First-principles data

We ran rev-vdW-DF2//r2SCAN+rVV10 on the removal of one surface atom as ZrBr4(g) on rearranged configuration of clean monoclinic ZrO2(001) after Br-for-O substitution (5.6 O nm⁻², 2 Br per O) (1.07 nm² cell) (remark: not checked against measurements; a rebuilt layer, which a real surface needn't reach; an upper bound) and found that its removal energy (at the easiest site found, with any ligands taken from the surface) is 1.91 eV.
When the reaction O-H* + O-BH2* → (O)2BH* + H2 (later ligand exchange; following O-H* + BH3 → O-BH2* + H2; the grafted B is bonded to one O and one OH of the surface) on a-SiO2 slab with a surface OH concentration of 4.1 per nm² (1.45 nm² cell) is calculated with r2SCAN+rVV10 (remark: not checked against measurements; one patch of a glass that a learned potential made), the reaction energy (to the separated products) is -0.89 eV, the reaction energy (to the adsorbed products, before desorption) is -0.96 eV and the desorption energy of the gaseous product is 0.08 eV.
When the reaction Zn-O + NH3 → Zn-NH2 + H-O of one molecule with one Zn-O bond in InGaZnO4 glass (at one 1.95 Å bond picked for a low transition state and for a low product, with the attacked Zn bonded to 4 O, and the leaving O to 2 Zn, 1 Ga and 1 In at angles of 90°, 104° and 157° to the bond) is calculated with r2SCAN on r2SCAN+rVV10 geometries (remark: not checked against measurements; a learned potential made the glass; other bonds change too; the search is unsure in glasses with a metal), the energy of the molecule beside the bond before it reacts (relative to the free gas and the empty glass) is -0.53 eV.
When the aqueous equilibrium [Sn(CH3N5)(OH)(H2O)2]⁺ ⇌ [Sn(CH2N5)(OH)(H2O)2] + H⁺ (ligand, in any protonation state: 5-aminotetrazolate) is calculated with ωB97M-V/SMD//B3LYP-D4 with no outer waters and a literature proton hydration energy (remark: this method missed its lab check; the method's mean absolute error on like measurements is 4.1 log units), the pKa at 25 °C is 3.9 and the standard Gibbs energy of reaction at 25 °C is 22.0 kJ/mol.